Calculations on CoNiO2 (R-3m, #166) (biaxial ε_∥ = +2.4%, (0001) plane) with MACE-MPA-0 (machine-learned potential) yield a volume of 10.9 Å³ per atom.

Calculations on Ca2SrBa3S6 (Cm, #8) with DFT-r2SCAN yield a static dielectric constant of 12.4.

With DFT-r2SCAN, we obtain for BaMnSO (P21/m) (+2% biaxial strain in the (010) plane) a highest zone-centre vibration of the computed cell of 633.8 cm⁻¹, a largest spin moment on one atom of 3.900 μB, an energy relative to the unstrained cell of 7.060 meV/atom and a mean in-plane stress, positive in tension of 2.668 GPa.

Calculations on PtS6F2 (C2/m, #12) with optB88-vdW (remark: without LO-TO splitting) yield a highest zone-center phonon of 516 cm⁻¹.